| Formula | Case | Functional | Remark | Result |
|---|---|---|---|---|
| hydrogen-covered silicon (001) 2×1 surface | reaction SiH3(g) + H* → SiH4(g) (abstraction by a radical) at a surface Si atom, 2.36 nm² supercell | ωB97M-V//r2SCAN+rVV10 | not checked against measurements | ΔE_ads before reaction (negative if bound) -0.27 eV; energy change on going from the separated reactants to the separated products -0.48 eV; E_rxn with the gaseous product still adsorbed, relative to the separated reactants -0.77 eV; energy of desorption of the gaseous product 0.30 eV |
| (101)-oriented α-cristobalite SiO₂ with 4.9 single surface silanol groups per square nanometer | etch step (*O)3SiF + MeOH(g) → (*O)2SiF(OCH3) + *OH (MeOH breaking the Si-O back bond), cell area 1.63 nm² | HSE06-D3(BJ)//r2SCAN+rVV10 with a CCSD(T) cluster correction | not checked against measurements | energy of adsorption before reaction (negative = favourable) -0.71 eV; ΔE (separated reactants → product) 0.51 eV |